DFT results

With DFT-r2SCAN, we obtain for AsMo (space group P-6m2) a formation energy of -0.3 eV/atom. With DFT-r2SCAN, we obtain for NiCu6Au (space group P4/mmm) a CIE 1976 lightness of 85, an a* coordinate in CIELAB color space of 0.00, a CIELAB yellow-blue coordinate b* of 6 and a chroma in the CIE L*a*b* colour space of 6. Calculations on La3IrAg (space group Pnma) with DFT-r2SCAN yield a mean atomic volume of 30 Å³ per atom. Calculations on FeO4P (space group P21/c) with r2SCAN+U yield an E above hull of 35 meV per atom and a mass per unit volume of 2.30 g/cm^3. Measurements on FeO4P (α, trigonal, P3121) find a density of 3.02 g/cm³. Calculations on Pd5Pt2 (space group C2/m) with DFT-r2SCAN yield an avg. Bader charge (Pd) of 0.07 e and an avg. Bader charge (Pt) of -0.17 e. Calculations on K5Se3 (space group I4/m) with r2SCAN+rVV10 yield a c-axis electron effective mass of 0.15 m₀. Calculations on AlCuOTe (space group P4/nmm) with DFT-r2SCAN yield an average atomic basin volume of copper from Bader analysis of 12.6 Å^3, an average atomic basin volume of aluminum from Bader analysis of 8.2 Å^3, an average atomic basin volume of oxygen from Bader analysis of 13.6 Å^3 and an average atomic basin volume of tellurium from Bader analysis of 29.0 Å^3. With DFT-HSE06, we obtain for Pb2CdBr6 (space group P-3) a computed E_gap of 3.9 eV.